formula & space group & case & theory & remark & γ$_{surf}$ [J m⁻²] \\
\hline
AlFeNaH$_6$ (102) & P4$_2$/mmc & NM calculation & r2SCAN+rVV10 & may be polar & 0.65 \\